Calculated properties

FeRhAl2 (#123)
functional: r²SCAN
atomic volume: 12.9 Å3/atom

YFe3Co2 (#191)
functional: r²SCAN
calculated density: 7.14 g/cm^3
energy above the lowest-energy combination of other phases: 70 meV/atom
cohesive energy: 4.68 eV atom⁻¹
electronic density of states at the Fermi level N(EF): 0.57 per eV per atom

ZnNiSb2S5 (#6)
functional: r2SCAN+rVV10
calculated density: 4.16 g/cm^3
energy above the lowest-energy combination of other phases: 141 meV/atom
cohesive energy: 3.43 eV atom⁻¹

ZnNbF6 (#2)
functional: r²SCAN
formation enthalpy: -3.00 eV atom⁻¹

CrAgGe2 (#12)
functional: r²SCAN
remark: the magnetic order is undecided
site magnetic moment (max.): 2.32 μ_B
saturation magnetisation μ_0M_s: 0.00 T
unsigned degree of spin polarisation at EF: 0.00 %

MnCoAl2 (#131)
functional: r²SCAN
formation enthalpy: -0.39 eV atom⁻¹

NbWO4 (#109)
functional: r2SCAN+U
formation enthalpy: -2.44 eV atom⁻¹

Ca3TeSe2 (#194)
functional: r²SCAN
atomic volume: 28.2 Å3/atom

Ba2Mn2OSe2F2 (I4/mmm)
functional: HSE
calculated band gap Eg: 2.66 eV

Mg8Fe2O11 (#21)
functional: r²SCAN
modulus of elasticity in shear: 98 GPa
elastic modulus: 245 GPa

Y2CuFeO5 (#157)
functional: r2SCAN+U
total magnetic moment per atom: 0.00 μB per atom

CaCu2O3 (#15)
functional: r2SCANh
total magnetic moment per atom: 0.00 μB per atom

FeCuAl2 (#123)
functional: r²SCAN
atomic volume: 12.4 Å3/atom

vanadium pentoxide (#15)
functional: r²SCAN
total magnetic moment per atom: 0.00 μB per atom

GaSiAsO5 (#15)
functional: r2SCAN+rVV10
total magnetic moment per atom: 0.00 μB per atom

VSi (#11)
functional: r²SCAN
calculated band gap Eg: 0.00 eV